Calculated properties

With r2SCAN meta-GGA, we obtain for Ga6PtLa (space group P4/mmm) a nearest neighbours (Ga–Ga) of 2.42 Å, a nearest neighbours (Pt–Ga) of 2.57 Å and a nearest neighbours (La–Ga) of 3.32 Å.

Calculations on tau-Al3Ni20B6 with r2SCAN meta-GGA yield a permittivity at 633 nm (ε1) of -4.5 and a permittivity at 633 nm (ε2) of 18.

Calculations on Na3ScP2O8 (space group C2/m) with r2SCAN meta-GGA yield a field gradient Vzz (Sc) of -2.32 ×10²¹ V/m², a field gradient's asymmetry (Sc) of 0.41, a quadrupole coupling size (Sc) of 12.3 MHz, a highest NQR line (Sc) of 2.59 MHz, a field gradient Vzz (P) of -2.35 ×10²¹ V/m² and a field gradient's asymmetry (P) of 0.13.

Calculations on CoFeTi4S8 (space group P-1) with r2SCAN meta-GGA yield a log moment slope with log volume of 2.27 and a hydrostatic bulk modulus of 74.5 GPa.